HSE06 level and multiphonon plus radiative capture, with detailed balance run on Al₃Ga₃₃N₃₆ containing barium as an impurity finished: DLTS peak temperature = 679 K
HSE06 level and multiphonon plus radiative capture, with detailed balance run on Al₁₂Ga₂₄N₃₆ containing barium as an impurity finished: DLTS peak temperature = 720 K